| Compound | Space group | Method | Remark | Mixing enthalpy with respect to P4mm LuScCu2O2Se2 and P4mm LuScCu2O2S2 [meV per atom] |
|---|---|---|---|---|
| Lu2Sc2Cu4O4Se3S | I4mm | optB88-vdW | doubtful: it includes the strain energy of another functional's geometry | 4.058 |